We ran G0W0+BSE on Pb2LaBiO6 (C2/m, #12) and found that its refractive index at 589 nm with excitons is 2.544. We ran HSE06 on Ba3Nb2TiO9 (P-3m1, #164) and found that its density of states within about 0.4 eV of the Fermi level is 0.199 states/eV per atom.